Compound	Space group	System	Functional	Remark	Result
rhombohedral InSnBr3 (11-20)	#161	15.9 Å slab	hybrid DFT (HSE06)	-	computed band gap Eg 2.6 eV
Cs4ClF3	Pm-3m	-	DFT-PBEsol	-	formation energy per atom -2.4 eV/atom
orthorhombic UWC2	#62	-	LAK	-	mean density of states in a window of roughly ±0.4 eV centred on EF 0.930 states/eV per atom
Hg2Zn6SeS7	P1	middle pair	hybrid DFT (HSE06)	-	computed largest gap near EF 2.042 eV; computed highest occupied to lowest unoccupied eigenvalue gap 2.042 eV; pair interaction energy (negative = attractive) 0.065 eV
hexagonal Ti2Mn3Si (10-10)	#194	12.2 Å slab	DFT-PBEsol	-	mean NN distance 2.412 Å; film thickness (nucleus to nucleus) 11.28 Å; shortest interatomic distance d_min 2.021 Å
tetragonal Cs2AgBiI5Br	#107	-	DFT (r2SCAN)	-	electron effective mass 0.23 m₀
hexagonal Fe3As	#194	-	mBEEF	-	magnetic moment per atom 1.9 μ_B/atom
tetragonal BaRh2GeP (100)	#107	4.0 Å slab	hybrid DFT (HSE06)	doubtful: it includes the strain energy of another functional's geometry	surface energy 1.2 J/m^2
rhombohedral InGa2BAs4	#160	Hg_In defect, 1 out of 4	DFT-PBEsol	-	substitution energy E_sub 0.5 eV
cubic YGaF6	#225	-	DFT-PBEsol	doubtful	orientationally averaged effective hole mass (harmonic average) 3.796 m₀
YIr2P2	-	(100) film, about 8 Å thick (on the ordered crystal's own axes)	HISS	-	vacuum work function 4.3 eV
HfMoSi	P-62m	(10-10) surface, 6.1 Å film	HSEsol	doubtful: it includes the strain energy of another functional's geometry	surface energy 2.7 J/m^2
orthorhombic BaSrSi	#62	-	BLYP	without LO-TO splitting	top zone-centre optical mode 200 cm⁻¹
monoclinic CsHgBrI2	#11	-	DFT (r2SCAN)	-	unit-cell parameter a 8.333 Å; b lattice parameter 6.916 Å; lattice parameter c 8.538 Å; crystal density 4.731 g/cc; mean NN distance 2.876 Å; β (conventional cell) 107.8 deg
LaInF6	Fm-3m	O substituting for F, 1 in 24	DFT (r2SCAN)	-	substitution energy E_sub 4.4 eV
monoclinic W5Ag2	#12	-	DFT-PBEsol	-	formation energy per atom 0.3 eV/atom
monoclinic BiSb2GaSe6	#8	2D sheet, 1-layer-thick film	r²SCAN+rVV10	doubtful: it includes the strain energy of another functional's geometry	formation energy per atom -0.3 eV/atom
GaAlAsSb	Pmm2	-	hybrid DFT (HSE06)	-	computed band gap Eg 1.2 eV
orthorhombic TiCoGe	#36	-	DFT (r2SCAN)	-	cell volume per atom 14 Å³ per atom
chalcopyrite silver aluminum sulfide	#122	Hf_Ag defect, 1 out of 8	DFT (r2SCAN)	doubtful: differences from other cells or methods may come from unequal k-meshes, smearings or other settings	maximum spin magnetic moment on a single atom 0.997 μB
trigonal SrCuO6I (11-20)	#149	10.3 Å slab	DFT-PBEsol	doubtful	vacuum work function 6.3 eV
hexagonal Y6MnAs2 (10-10)	#189	20.2 Å slab	DFT (LDA)	doubtful: it includes the strain energy of another functional's geometry	surface energy 1.0 J/m^2
CrAsSe	P213	-	HSE12	-	maximum spin magnetic moment on a single atom 3.169 μB
triclinic Pb7SeTe6	#2	Se_Te^0 defect (site 2 of 3), 28 atoms per supercell, pure elements as reference	DFT-PBEsol	-	formation energy E_f -0.3 eV